Simulation summary

r2SCAN+U predicts that monoclinic Mo3O8 (space group C2/m) has a computed band gap Eg of 1.22 eV. r2SCAN+rVV10 gives monoclinic CoPt2Te4 (space group C2/m) a computed band gap Eg of 0.00 eV. r2SCANh gives orthorhombic Zn2HfSnW2O12 (space group P2_12_12) a computed band gap Eg of 4.51 eV. r2SCAN meta-GGA predicts that rhombohedral In2IrO5 (space group R-3m) has a computed band gap Eg of 0.00 eV. r2SCAN meta-GGA gives cubic Sr3Y2Ge3O12 (space group Ia-3d) a computed band gap Eg of 3.89 eV. HSE06 hybrid DFT predicts that defect chalcopyrite ZnGa2Te4 has a computed band gap Eg of 1.80 eV. In experiments on it, the band gap is 1.35 eV (defect chalcopyrite, 298 K). r2SCAN meta-GGA gives cubic V4Si (space group P2_13) a computed band gap Eg of 0.00 eV. HSE06 hybrid DFT gives orthorhombic ordered Na0.8Li0.2H (space group Immm) a computed band gap Eg of 4.85 eV.